Relaxed structures from a DFT study of an ordered monolayer of the phosphonic acid C11H26NO3P (R-PO(OH)2 → RPO3H* + ½ H2, R = 11-aminoundecyl) on bare Ta(110)

They can include metastable forms, forms that only their symmetry keeps from distorting, and reference structures, such as a clean host or a free molecule. Many lattices were held, and may come from another functional. Learned potentials proposed many of the starting structures, and made any amorphous part.

A slab (22 C, 50 H, 2 N, 6 O, 2 P and 20 Ta atoms), relaxed in rev-vdW-DF2 with the first 10 atoms held:
102
Lattice="6.6556 5.3786 0 -3.8032 2.6893 0 0 0 42" pbc="T T F"
Ta -1.902 1.345 1
Ta 0.951 1.345 1
Ta 0 4.034 1
Ta 2.852 4.034 1
Ta 1.902 6.723 1
Ta 0 0 3.329
Ta -0.951 2.689 3.329
Ta 1.902 2.689 3.329
Ta 0.951 5.379 3.329
Ta 3.803 5.379 3.329
Ta 0.958 1.347 5.616
Ta 4.741 6.721 5.604
Ta 0.013 4.04 5.665
Ta 2.853 4.032 5.652
Ta 1.893 6.722 5.662
Ta -1.05 2.678 7.945
Ta 1.864 2.703 7.851
Ta 3.839 5.381 7.854
Ta -3.747 2.703 8.021
Ta 0.972 5.385 8.047
O 1.311 3.908 9.842
O 4.323 4.213 9.887
O -0.997 2.822 10.096
O 2.813 8.019 10.152
H 3.49 3.075 10.729
P 0.12 3.616 10.797
H -1.856 1.701 10.857
P 5.309 4.967 10.853
O -0.452 4.978 11.356
O 4.6 6.255 11.418
H 1.005 1.758 11.916
H 2.262 5.754 12.015
C 0.523 2.682 12.277
C 1.786 6.692 12.342
H -0.46 2.38 12.684
H 4.603 3.739 12.759
H -3.093 2.414 12.942
H 2.289 3.757 12.935
C 1.354 3.363 13.363
C 2.644 7.396 13.402
H 0.8 4.227 13.772
H 5.895 5.57 13.814
H -1.613 4.186 14.047
H 3.512 5.544 14.079
C 1.694 2.384 14.486
C 3.026 6.431 14.526
H 0.756 2.009 14.943
H 2.108 6.057 15.018
H -1.774 2.014 15.082
H 3.523 3.354 15.103
C 2.59 2.979 15.57
C 3.958 7.032 15.577
H -3.168 2.549 16.026
H 2.099 3.866 16.013
H -0.383 3.783 16.226
H 4.794 5.146 16.226
C -0.859 4.676 16.675
C 4.33 6.043 16.681
H -0.459 1.599 17.25
H -1.791 4.311 17.15
H 3.405 5.682 17.173
H 0.991 5.626 17.27
C -1.385 1.238 17.74
C 0.061 5.257 17.747
H -1.849 2.132 18.197
H 3.387 3.458 18.199
H 0.892 3.367 18.394
H 2.298 7.413 18.379
C 0.422 4.261 18.848
C 5.636 5.618 18.837
H -0.506 3.897 19.33
H 4.709 5.256 19.323
H 0.846 1.171 19.413
H 2.28 5.202 19.428
C -0.082 0.811 19.9
C 1.353 4.837 19.913
H -0.546 1.706 20.356
H 0.884 5.73 20.367
H 3.585 6.981 20.541
H 2.176 2.944 20.555
C -3.523 2.502 20.999
C 1.718 3.841 21.013
H 0.795 3.489 21.513
H 2.21 7.533 21.501
H -1.628 3.403 21.552
H 3.607 4.75 21.57
C -2.564 3.076 22.043
C 2.671 4.42 22.058
H 0.791 1.292 22.497
H 2.219 5.322 22.512
H -0.365 5.194 22.72
H 4.85 6.536 22.702
C -2.219 2.08 23.143
C 3.019 3.426 23.16
H 2.08 3.132 23.676
H 3.497 7.169 23.662
N -1.196 2.634 24.05
N 4.037 3.984 24.07
H -1.55 3.486 24.494
H 3.678 4.836 24.512
H -0.998 1.971 24.804
H 0.433 6.013 24.825

A slab (22 C, 50 H, 2 N, 6 O, 2 P and 20 Ta atoms), relaxed in rev-vdW-DF2 with the first 10 atoms held:
102
Lattice="6.6556 5.3786 0 -3.8032 2.6893 0 0 0 42" pbc="T T F"
Ta -1.902 1.345 1
Ta 0.951 1.345 1
Ta 0 4.034 1
Ta 2.852 4.034 1
Ta 1.902 6.723 1
Ta 0 0 3.329
Ta -0.951 2.689 3.329
Ta 1.902 2.689 3.329
Ta 0.951 5.379 3.329
Ta 3.803 5.379 3.329
Ta -1.9 1.346 5.617
Ta 0.952 1.336 5.627
Ta -0.001 4.037 5.63
Ta 1.902 6.734 5.647
Ta 2.849 4.036 5.655
Ta 0.94 5.417 7.842
Ta 3.832 5.422 7.904
Ta 1.935 2.595 7.989
Ta -0.955 2.674 7.993
Ta -0.04 0.062 8.086
O 2.477 5.319 9.695
O 2.147 2.824 10.094
O -0.742 2.707 10.166
O -0.204 0.183 10.27
P 2.102 4.22 10.734
H -0.057 4.003 10.771
H 3.723 7.162 10.949
P -0.768 1.419 11.008
O 0.652 4.533 11.272
O 4.392 6.615 11.478
H 4.118 4.356 12.009
H 1.204 1.743 12.262
C 3.058 4.23 12.262
C 0.161 1.527 12.551
H 2.955 3.201 12.649
H 2.548 6.25 12.909
H 0.163 0.498 12.959
H -0.385 3.529 13.184
C 2.598 5.232 13.327
C -0.354 2.511 13.606
H 1.574 4.98 13.652
H -1.39 2.247 13.885
H 4.572 5.426 14.187
C 3.54 5.221 14.531
H 1.582 2.715 14.552
C 0.537 2.505 14.85
H 3.566 4.202 14.966
H 3.165 7.248 15.184
H 0.55 1.487 15.288
H 0.096 4.529 15.477
C 3.153 6.226 15.614
C 0.107 3.511 15.916
H 2.108 6.048 15.931
H -0.936 3.303 16.223
H 5.119 6.348 16.516
H 2.059 3.691 16.835
C 4.071 6.181 16.836
C 1.014 3.498 17.146
H 4.05 5.161 17.27
H -2.932 2.838 17.48
H 1.015 2.482 17.589
H 0.62 5.531 17.778
C 3.701 7.197 17.915
C 0.607 4.512 18.215
H 2.654 7.032 18.234
H -0.442 4.328 18.517
H -0.989 1.936 18.817
C -2.037 1.772 19.137
H 2.556 4.66 19.149
C 1.505 4.481 19.451
H 4.593 6.133 19.575
H -2.382 3.811 19.776
H 1.489 3.464 19.89
H 1.125 6.516 20.076
C -2.406 2.793 20.213
H -3.454 2.628 20.53
C 1.104 5.499 20.517
H 0.053 5.326 20.816
H -0.444 2.903 21.124
C -1.493 2.745 21.438
H 3.049 5.647 21.449
C 1.999 5.473 21.756
H -1.526 1.726 21.873
H 2.01 2.104 22.094
H 1.983 4.463 22.209
H 5.385 4.824 22.335
C -1.865 3.771 22.508
H 0.878 0.944 22.794
C 1.602 6.51 22.808
H 4.376 3.628 23.168
H 0.066 3.85 23.483
H 3.596 6.667 23.616
C -0.991 3.685 23.755
C 2.564 6.557 23.999
H -1.05 2.651 24.165
H 2.543 5.592 24.536
H 5.972 5.828 24.484
N 2.427 2.022 24.736
N 2.324 7.63 24.974
H 1.528 1.769 25.158
H -0.702 4.728 25.506
H 5.269 4.762 25.502

A slab (22 C, 50 H, 2 N, 6 O, 2 P and 20 Ta atoms), relaxed in rev-vdW-DF2 with the first 10 atoms held:
102
Lattice="6.6556 5.3786 0 -3.8032 2.6893 0 0 0 42" pbc="T T F"
Ta -1.902 1.345 1
Ta 0.951 1.345 1
Ta 0 4.034 1
Ta 2.852 4.034 1
Ta 1.902 6.723 1
Ta 0 0 3.329
Ta -0.951 2.689 3.329
Ta 1.902 2.689 3.329
Ta 0.951 5.379 3.329
Ta 3.803 5.379 3.329
Ta 0.959 1.349 5.625
Ta 0 4.034 5.612
Ta 4.753 6.723 5.632
Ta 2.846 4.032 5.65
Ta 1.905 6.725 5.666
Ta 3.803 5.357 7.85
Ta 0.899 5.351 7.917
Ta -3.68 2.684 7.988
Ta -0.944 2.711 7.986
Ta 1.83 2.718 8.048
O 4.442 3.944 9.728
O -0.901 2.453 10.127
O 2.922 7.692 10.103
O 1.61 3.031 10.234
H -1.799 1.309 10.842
P 5.405 4.588 10.772
H -0.894 4.952 10.882
P 0.246 3.04 10.969
O 4.687 5.85 11.39
O -0.21 4.467 11.455
H 2.334 5.318 11.884
H 0.925 1.17 12.188
C 1.873 6.255 12.236
C 0.469 2.128 12.49
H 0.876 5.995 12.621
H -0.528 1.893 12.9
H 3.651 7.305 12.927
H 2.261 3.216 13.069
C 2.717 6.903 13.346
C 1.336 2.835 13.533
H 5.967 5.067 13.778
H 0.799 3.713 13.934
H 3.572 5.029 13.995
H -1.606 3.677 14.217
C 3.073 5.904 14.453
C 1.702 1.874 14.659
H 2.145 5.518 14.919
H -1.748 1.497 15.064
H 0.777 1.494 15.135
H 3.532 2.862 15.235
C 3.984 6.491 15.538
C 2.612 2.478 15.719
H 3.494 7.371 15.997
H 2.123 3.358 16.178
H 4.846 4.61 16.177
H -0.336 3.283 16.337
C 4.365 5.494 16.637
C -0.814 4.165 16.805
H 3.445 5.115 17.122
H -0.44 1.077 17.224
H -1.736 3.783 17.285
H 1.034 5.12 17.389
C 5.294 6.074 17.707
C 0.113 4.737 17.872
H -1.841 1.577 18.172
H 3.437 2.928 18.342
H 2.349 6.877 18.335
H 0.962 2.845 18.48
C 5.677 5.073 18.799
C 0.488 3.727 18.952
H 4.758 4.696 19.287
H -2.924 3.333 19.38
H -0.434 3.348 19.433
H 2.342 4.671 19.531
C -0.043 0.269 19.865
C 1.42 4.297 20.017
H -0.515 1.154 20.332
H 0.948 5.182 20.482
H 3.644 6.44 20.488
H 2.245 2.397 20.635
C 3.187 7.333 20.956
C 1.793 3.291 21.105
H -1.571 2.852 21.511
H 2.27 6.974 21.46
H 0.875 2.937 21.612
H 3.693 4.185 21.645
C -2.508 2.524 22.001
C 2.758 3.863 22.142
H 0.849 0.738 22.46
H 2.316 4.771 22.596
H 4.899 5.977 22.65
H -0.289 4.633 22.805
C 4.494 6.901 23.096
C 3.106 2.87 23.244
H 3.556 6.617 23.621
H 2.168 2.585 23.769
N -1.128 2.065 23.999
N 4.135 3.425 24.144
H -1.474 2.915 24.453
H 3.785 4.282 24.584
H -0.925 1.394 24.745
H 0.532 5.456 24.902

A slab (22 C, 50 H, 2 N, 6 O, 2 P and 20 Ta atoms), relaxed in rev-vdW-DF2 with the first 10 atoms held:
102
Lattice="6.6556 5.3786 0 -3.8032 2.6893 0 0 0 42" pbc="T T F"
Ta -1.902 1.345 1
Ta 0.951 1.345 1
Ta 0 4.034 1
Ta 2.852 4.034 1
Ta 1.902 6.723 1
Ta 0 0 3.329
Ta -0.951 2.689 3.329
Ta 1.902 2.689 3.329
Ta 0.951 5.379 3.329
Ta 3.803 5.379 3.329
Ta 0.012 4.03 5.617
Ta 2.832 4.013 5.591
Ta 0.961 1.336 5.673
Ta -1.896 1.364 5.661
Ta 1.896 6.737 5.661
Ta 3.733 5.337 7.772
Ta -0.889 2.759 7.89
Ta -3.773 2.707 8.01
Ta 0.98 5.31 8.016
Ta 1.897 2.735 8.084
O 5.034 5.502 9.573
O -2.243 2.559 9.786
O 0.867 5.669 10.182
O 2.148 2.612 10.286
P 4.498 6.588 10.548
H 2.265 6.049 10.66
H 0.823 3.258 10.914
P -0.309 5.145 11.026
O 3.122 6.206 11.205
O 0.044 3.664 11.433
H -0.087 1.403 11.717
C -1.116 1.152 12.012
H 5.551 5.458 12.281
H 3.117 4.35 12.39
C 3.304 3.287 12.611
H -1.813 3.028 12.859
H 2.364 2.885 13.037
C -1.614 1.996 13.191
H 1.596 6.154 13.179
H 4.078 6.97 13.55
C 0.642 5.817 13.623
H 0.369 2.381 13.937
H 0.777 4.749 13.872
C -0.599 2.015 14.332
H 3.985 4.989 14.62
H -0.412 0.981 14.681
C 4.158 3.93 14.894
H -1.201 3.921 15.163
H 3.205 3.579 15.338
C -1.017 2.887 15.514
H 2.416 6.877 15.505
H -1.986 2.53 15.916
C 1.456 6.549 15.95
H 0.996 3.242 16.213
H 1.611 5.499 16.263
C 0.027 2.902 16.63
H 4.777 5.767 16.847
H 0.202 1.866 16.982
C 4.944 4.722 17.173
H -0.519 4.821 17.474
H 3.982 4.391 17.613
C -0.344 3.784 17.821
H 3.183 7.721 17.821
H -1.308 3.444 18.247
C 2.219 7.388 18.255
H 1.69 4.112 18.479
H 2.386 6.348 18.593
C 0.725 3.782 18.914
H -1.157 1.238 19.109
H 0.895 2.743 19.258
C 5.674 5.579 19.455
H 0.212 5.703 19.777
H 4.711 5.242 19.887
H -2.755 3.24 20.12
C 0.388 4.664 20.117
C 0.086 0.205 20.548
H -0.57 4.329 20.562
H 2.434 4.986 20.731
H 3.12 7.238 20.895
C 1.48 4.65 21.187
H -0.487 2.117 21.379
H 1.659 3.608 21.513
C -0.284 1.089 21.738
H 0.986 6.558 22.086
H 5.418 6.11 22.175
H 1.743 1.51 22.385
C 1.168 5.514 22.408
C 0.795 1.139 22.817
H 0.233 5.18 22.897
H 3.235 5.826 22.941
H -2.797 2.806 23.186
C 2.295 5.486 23.437
H 0.158 3.044 23.619
H 2.474 4.447 23.763
C 0.424 2.04 23.992
H 5.655 4.576 24.392
H -0.496 1.641 24.481
N 1.945 6.273 24.626
N 1.563 2.195 24.901
H 2.673 6.198 25.341
H -2.023 4.004 25.376
H 1.371 2.893 25.623

A slab (11 C, 25 H, 1 N, 3 O, 1 P and 12 Ta atoms), relaxed in rev-vdW-DF2 with the first 6 atoms held:
53
Lattice="4.754 2.6893 0 -3.8032 2.6893 0 0 0 42" pbc="T T F"
Ta -1.902 1.345 1
Ta 0.951 1.345 1
Ta 0 4.034 1
Ta 0 0 3.329
Ta -0.951 2.689 3.329
Ta 1.902 2.689 3.329
Ta 0.935 1.326 5.647
Ta -1.883 1.366 5.65
Ta 0.001 4.034 5.662
Ta 1.906 2.689 7.731
Ta -0.938 2.713 8.096
Ta 0.955 5.373 8.123
O -0.765 2.644 10.249
O 4.578 2.807 10.214
H 2.014 1.162 10.978
P -0.161 1.434 11.005
O 1.338 1.74 11.453
H 2.584 3.825 12.14
C -1.132 1.254 12.502
H 0.273 4.534 12.797
H -1.085 2.213 13.05
C 4.001 2.766 13.406
H 0.247 0.245 13.847
H 1.981 2.374 14.037
C 2.962 2.568 14.511
H -0.342 3.187 14.921
H 2.846 3.513 15.078
C -0.511 4.126 15.484
H 1.24 0.993 16.003
H 0.447 4.342 15.997
C -1.61 3.905 16.523
H -1.136 1.84 16.978
H 2.016 2.162 17.073
C -1.307 2.79 17.523
H -3.372 2.386 18.032
H -0.354 3.011 18.044
C -2.417 2.593 18.555
H 2.777 3.211 19.015
H 1.225 0.854 19.102
C 2.619 4.164 19.558
H -1.181 1.683 20.081
H 0.552 3.77 20.064
C 1.505 3.981 20.589
H 1.971 1.921 21.065
H 1.341 4.939 21.122
C 1.79 2.874 21.603
H -0.29 2.5 22.052
H 2.722 3.092 22.157
C 0.659 2.673 22.608
H 0.996 0.693 23.089
H 0.504 3.6 23.188
N 0.992 1.604 23.556
H 0.299 1.55 24.306

A slab (11 C, 25 H, 1 N, 3 O, 1 P and 12 Ta atoms), relaxed in rev-vdW-DF2 with the first 6 atoms held:
53
Lattice="4.754 2.6893 0 -3.8032 2.6893 0 0 0 42" pbc="T T F"
Ta -1.902 1.345 1
Ta 0.951 1.345 1
Ta 0 4.034 1
Ta 0 0 3.329
Ta -0.951 2.689 3.329
Ta 1.902 2.689 3.329
Ta 0.964 1.359 5.642
Ta -1.895 1.351 5.662
Ta -0.012 4.017 5.653
Ta -3.792 2.691 7.758
Ta 1.906 2.703 8.019
Ta -0.932 2.703 8.138
O 2.119 2.728 10.193
O -0.937 2.949 10.254
H 1.392 4.119 10.604
O 0.733 4.879 10.729
P -0.773 4.359 10.843
H 0.539 1.68 12.435
C 2.709 1.693 12.615
H 2.884 2.746 12.905
H -2.58 2.836 12.953
C 1.321 1.24 13.081
H -0.299 3.793 13.106
H -1.07 1.583 14.509
C 1.096 1.631 14.544
H 1.18 2.733 14.64
C -0.242 1.179 15.126
H 4.433 2.765 15.056
H 1.919 1.221 15.164
C -0.435 1.612 16.579
H -0.366 2.717 16.644
H 2.154 4.215 16.57
H 2.934 2.735 17.139
H 0.403 1.225 17.191
C 2.995 3.841 17.188
C -1.952 1.606 18.635
H 0.641 4.144 18.633
H -1.912 2.713 18.681
H -1.101 1.251 19.247
H 1.468 2.698 19.221
C 1.494 3.806 19.255
H -3.49 2.69 20.723
H -0.865 4.022 20.718
C 1.288 4.271 20.697
H 0.027 2.609 21.294
C 0.011 3.716 21.325
H 2.161 3.978 21.311
H 1.566 1.14 22.848
H 3.57 2.581 22.808
C -0.199 4.16 22.769
N -1.393 3.512 23.335
H 0.672 3.852 23.374
H -1.513 3.771 24.317

A slab (11 C, 25 H, 1 N, 3 O, 1 P and 12 Ta atoms), relaxed in rev-vdW-DF2 with the first 6 atoms held:
53
Lattice="4.754 2.6893 0 -3.8032 2.6893 0 0 0 42" pbc="T T F"
Ta -1.902 1.345 1
Ta 0.951 1.345 1
Ta 0 4.034 1
Ta 0 0 3.329
Ta -0.951 2.689 3.329
Ta 1.902 2.689 3.329
Ta -1.89 1.366 5.647
Ta 0.936 1.322 5.65
Ta -0.002 4.034 5.661
Ta 1.898 2.689 7.733
Ta -0.953 2.697 8.123
Ta 0.933 5.356 8.095
O -1.126 2.818 10.211
O 1.05 5.23 10.254
P -2.361 2.363 11.004
H 3.378 3.093 10.975
O 2.599 3.534 11.44
H 1.094 1.663 12.164
C -2.488 3.327 12.512
H -0.342 3.513 12.763
H 0.429 0.283 13.07
C -1.233 3.324 13.392
H -1.094 2.322 13.839
H 2.408 2.691 14.011
C 2.488 1.697 14.491
H 0.822 4.411 14.852
H 1.555 1.56 15.073
C -0.117 4.368 15.439
H -1.08 1.098 15.915
H -0.087 3.398 15.974
C 3.677 2.82 16.456
H -2.747 2.785 16.829
H 2.734 2.797 17.036
C 0.114 0.089 17.413
H 0.136 2.202 17.883
H 1.059 4.503 17.958
C 0.14 1.235 18.424
H -1.524 3.886 18.762
H -0.794 1.222 19.02
C 1.347 1.183 19.362
H 1.389 3.288 19.839
H -2.454 2.901 19.893
C 1.382 2.321 20.381
H 3.518 2.223 20.724
H 0.447 2.321 20.973
C 2.587 2.269 21.323
H -2.113 1.712 21.644
H -1.24 4.03 21.928
C 2.66 3.481 22.26
H -0.065 0.717 22.615
H 1.753 3.515 22.889
N -0.929 0.867 23.144
H 3.789 2.823 23.856

A slab (22 C, 50 H, 2 N, 6 O, 2 P and 28 Ta atoms), relaxed in rev-vdW-DF2 with the first 14 atoms held:
110
Lattice="-9.5081 2.6893 0 -0.9508 -5.3786 0 0 0 42" pbc="T T F"
Ta -2.852 -4.034 1
Ta -9.508 -1.345 1
Ta -6.656 -1.345 1
Ta -3.803 -1.345 1
Ta -0.951 -1.345 1
Ta -7.606 1.345 1
Ta -4.754 1.345 1
Ta -7.606 -2.689 3.329
Ta -4.754 -2.689 3.329
Ta -1.902 -2.689 3.329
Ta -8.557 0 3.329
Ta -5.705 0 3.329
Ta -2.852 0 3.329
Ta 0 0 3.329
Ta -2.856 -4.02 5.635
Ta -6.655 -1.359 5.607
Ta -3.795 -1.36 5.637
Ta -9.521 -1.335 5.614
Ta -0.953 -1.337 5.702
Ta -4.739 1.338 5.695
Ta -7.602 1.356 5.685
Ta -2.845 0.001 7.775
Ta -7.533 -2.614 7.935
Ta -8.629 -0.061 7.894
Ta -5.752 -0.092 7.894
Ta -10.365 -2.59 7.962
Ta -1.957 -2.723 8.066
Ta -4.695 -2.641 8.084
O -9.012 1.34 9.614
O -6.113 1.321 9.595
H -4.272 -0.595 10.133
O -4.822 -3.033 10.196
O -1.833 -2.218 10.164
H -9.023 -1.219 10.325
P -0.42 -2.004 10.713
P -4.972 1.401 10.684
O -4.463 -0.067 10.992
O -9.23 -0.671 11.172
H -2.275 -4.59 11.353
H -7.046 -1.41 11.847
C -0.383 -0.995 12.194
H -6.716 1.489 12.229
C -6.631 -3.506 12.263
H -2.418 -0.258 12.263
C -1.395 0.154 12.255
H -8.86 2.088 12.261
C -6.606 -2.026 12.649
H -3.113 -2.593 12.838
H -5.561 -1.69 12.759
H -0.524 -1.679 13.05
H -5.158 1.265 13.023
C -2.094 -4.387 13.51
H -1.069 -3.971 13.462
H -7.926 0.231 13.629
C -3.094 -3.254 13.727
H -4.112 -3.681 13.813
H -8.412 -2.214 13.821
C -7.384 -1.826 13.952
H -3.837 -0.648 14.408
C -7.463 -0.378 14.426
H -1.159 0.328 14.398
H -6.443 0.025 14.57
H -6.93 -2.451 14.747
H -1.771 -2.01 14.914
C -2.786 -2.447 14.99
C -3.794 -1.336 15.276
H -4.806 -1.778 15.366
H -8.948 1.814 15.385
H -9.261 -0.668 15.595
C -8.258 -0.215 15.721
H -2.749 -3.135 15.859
H -4.585 1.224 15.963
C -8.41 1.24 16.166
H -7.41 1.706 16.246
H -2.474 -0.083 16.446
H -7.767 -0.789 16.53
C -3.479 -0.54 16.542
C -4.508 0.549 16.84
H -5.507 0.089 16.968
H -1.313 -4.671 17.171
H -0.627 -1.786 17.43
H -3.416 -1.232 17.406
H -6.204 -2.224 17.452
C -9.14 1.384 17.501
C -10.263 -2.543 17.947
H -4.13 -3.552 17.971
H -9.272 -2.055 18.007
C -5.136 -4.001 18.082
C -6.159 -2.894 18.332
H -8.579 0.823 18.273
H -7.163 -3.35 18.435
H -2.167 -3.063 18.918
H -4.132 0.709 18.962
H -1.523 -0.198 19.219
C -1.483 -5.088 19.284
H -4.835 -1.63 19.492
C -5.852 -2.053 19.565
C -1.662 -3.633 19.719
N -6.801 -0.932 19.678
H -0.67 -3.156 19.847
H -7.751 -1.286 19.827
H -9.478 2.425 20.064
H -5.844 -2.715 20.46
H -6.574 -0.348 20.487
H -3.46 -3.937 20.869
C -2.464 -3.478 21.005
N -2.662 -2.056 21.322
H -1.759 -1.591 21.448
H -1.96 -4.048 21.818
H -3.175 -1.946 22.2

A slab (22 C, 50 H, 2 N, 6 O, 2 P and 28 Ta atoms), relaxed in rev-vdW-DF2 with the first 14 atoms held:
110
Lattice="-9.5081 2.6893 0 -0.9508 -5.3786 0 0 0 42" pbc="T T F"
Ta -2.852 -4.034 1
Ta -9.508 -1.345 1
Ta -6.656 -1.345 1
Ta -3.803 -1.345 1
Ta -0.951 -1.345 1
Ta -7.606 1.345 1
Ta -4.754 1.345 1
Ta -7.606 -2.689 3.329
Ta -4.754 -2.689 3.329
Ta -1.902 -2.689 3.329
Ta -8.557 0 3.329
Ta -5.705 0 3.329
Ta -2.852 0 3.329
Ta 0 0 3.329
Ta -9.521 -1.356 5.646
Ta -3.809 -1.363 5.644
Ta -7.6 1.354 5.622
Ta -2.842 -4.011 5.652
Ta -6.64 -1.335 5.653
Ta -0.97 -1.341 5.669
Ta -4.741 1.328 5.69
Ta -2.855 -0.013 7.746
Ta -7.593 -2.688 7.799
Ta -8.542 0.018 7.761
Ta -4.763 -2.684 8.12
Ta -1.85 -2.672 8.113
Ta -9.503 2.676 8.139
Ta -5.717 -0.013 8.207
O -1.011 -5.237 10.188
O -4.783 -2.604 10.185
O -1.766 -2.791 10.301
O -5.51 -0.126 10.29
H -8.412 -0.768 10.392
P -0.952 -3.918 10.984
H -2.659 -1.555 11.025
P -4.826 -1.302 11.01
O -8.951 -0.783 11.245
O -3.333 -0.909 11.412
H -6.728 -1.945 12.248
H -9.065 1.862 12.437
H -2.608 -4.63 12.47
H -4.804 -3.641 12.531
C -5.696 -1.677 12.54
C -1.56 -4.316 12.624
H -5.756 -0.765 13.162
C -9.285 2.603 13.227
H -1.564 -3.417 13.264
C -4.995 -2.834 13.263
H -4.003 -2.489 13.613
H -9.26 -2.381 13.562
H -1.441 -1.208 14.031
H -8.849 0.058 14.095
H -5.789 1.565 14.099
H -3.745 0.078 14.286
C -5.759 -3.43 14.446
C -0.469 -0.809 14.383
C -9.112 0.74 14.927
C -3.993 0.816 15.074
H -5.978 -2.65 15.202
H -0.71 -0.1 15.198
H -8.151 1.157 15.287
H -3.97 -4.155 15.412
H -1.213 -3.179 15.707
H -8.596 -1.856 15.765
H -5.632 -0.325 15.921
H -3.551 -1.747 15.972
C -9.763 -0.056 16.058
C -4.657 0.092 16.244
C -8.863 -1.171 16.594
C -3.774 -1.032 16.79
H -0.524 -2.061 16.886
H -7.907 -0.729 16.937
H -2.794 -0.607 17.087
H -4.884 0.813 17.053
H -0.927 -5.114 17.404
H -7.341 1.622 17.422
H -3.244 -3.613 17.667
H -5.349 -2.222 17.678
C -9.479 -1.976 17.738
C -4.372 -1.789 17.974
C -8.554 -3.077 18.257
C -3.46 -2.903 18.49
H -7.596 -2.621 18.579
H -9.742 -1.295 18.57
H -2.48 -2.468 18.77
H -4.587 -1.081 18.797
H -6.984 -0.279 19.05
H -9.142 1.026 19.085
H -1.962 -0.11 19.344
H -5.014 -4.102 19.396
C -8.187 1.484 19.41
C -4.035 -3.67 19.682
C -7.235 0.391 19.896
C -2.163 0.594 20.176
H -6.277 0.839 20.223
H -8.448 2.151 20.253
H -2.13 -4.368 20.463
H -4.24 -2.963 20.509
H -6.687 -2.156 20.72
H -8.772 -0.87 20.744
C -7.79 -0.442 21.046
H -1.683 -1.935 21.06
H -3.737 -0.573 21.096
C -2.73 -0.182 21.359
N -6.81 -1.457 21.459
N -1.783 -1.223 21.79
H -7.99 0.213 21.911
H -2.879 0.506 22.21
H -7.134 -1.962 22.287
H -2.131 -1.707 22.621

A slab (22 C, 50 H, 2 N, 6 O, 2 P and 28 Ta atoms), relaxed in rev-vdW-DF2 with the first 14 atoms held:
110
Lattice="8.5572 8.0679 0 -3.8032 2.6893 0 0 0 42" pbc="T T F"
Ta -1.902 1.345 1
Ta 0.951 1.345 1
Ta 0 4.034 1
Ta 2.852 4.034 1
Ta 1.902 6.723 1
Ta 4.754 6.723 1
Ta 3.803 9.412 1
Ta 0 0 3.329
Ta -0.951 2.689 3.329
Ta 1.902 2.689 3.329
Ta 0.951 5.379 3.329
Ta 3.803 5.379 3.329
Ta 2.852 8.068 3.329
Ta 5.705 8.068 3.329
Ta 0.959 1.355 5.632
Ta 1.902 6.719 5.609
Ta 3.808 9.42 5.616
Ta -0.015 4.011 5.664
Ta 2.849 4.022 5.673
Ta 4.765 6.735 5.694
Ta 6.651 9.414 5.652
Ta 0.012 0.014 7.791
Ta 0.96 5.382 7.798
Ta 2.868 8.05 7.84
Ta 1.894 2.66 8.022
Ta 3.832 5.371 8.123
Ta 5.754 8.132 8.108
Ta -0.985 2.656 8.164
O 1.903 2.993 10.196
O 2.843 8.113 10.197
O -0.683 2.91 10.276
O 4.147 5.5 10.266
O 5.465 7.751 10.273
H 3.8 8.352 10.393
O 0.633 5.139 10.526
H -0.303 5.528 10.506
P 5.38 6.276 10.722
P 0.602 3.552 10.796
H 3.952 9.214 12.316
C 5.598 6.264 12.515
C 0.692 3.368 12.591
H 6.875 8.017 12.617
H 2.83 3.726 12.691
H 0.722 2.282 12.8
H 1.777 7.896 12.839
H 1.847 5.165 12.931
C 6.921 6.951 12.905
H -0.252 3.757 13.016
H 4.732 6.765 12.984
C 1.908 4.09 13.183
H 5.604 9.645 14.048
H 0.083 0.428 14.442
C 3.473 9.504 14.386
C 2.053 3.926 14.697
H 4.167 4.347 14.652
H 3.474 8.432 14.668
C 4.843 10.109 14.706
H 2.14 2.85 14.948
H 3.159 5.757 15.005
H 6.496 7.292 15.011
H 1.138 4.288 15.207
C 3.276 4.675 15.224
H -1.155 1.92 15.808
H -1.86 3.503 16.162
C 5.267 9.945 16.165
H 5.238 8.871 16.438
C -1.895 2.434 16.454
H 1.818 7.778 16.482
C 3.559 4.491 16.713
H 4.528 10.442 16.824
H -0.077 6.105 16.923
H 4.556 6.378 17.057
C 4.776 5.296 17.169
H 2.671 4.783 17.305
H 0.669 2.352 17.585
C -1.474 2.3 17.917
H -0.057 3.933 17.893
H -1.501 1.232 18.213
C -0.085 2.871 18.208
H 3.415 8.474 18.243
H -2.219 2.811 18.558
C 5.229 5.018 18.601
H 1.701 6.637 18.691
H 6.118 6.947 18.998
C 2.62 8.57 19.009
H 4.392 5.182 19.305
H 2.459 2.89 19.375
H 1.688 4.457 19.648
C 0.316 2.777 19.681
H 5.114 9.142 19.927
H 0.315 1.715 19.996
C 1.68 3.4 19.975
H -0.454 3.283 20.297
H 3.55 7.17 20.375
C 3.209 8.224 20.377
H 7.818 7.494 20.849
C 4.375 9.14 20.752
H 2.42 8.287 21.15
H 0.306 6.261 21.231
C 2.065 3.35 21.45
H -1.706 1.659 21.627
N 3.329 4.06 21.681
H 2.077 2.288 21.785
H 5.449 7.696 21.946
H 1.283 3.853 22.048
C 5.091 8.737 22.045
N 6.229 9.58 22.427
H -2.654 2.436 22.724
H 3.546 4.106 22.679
H 4.376 8.737 22.886
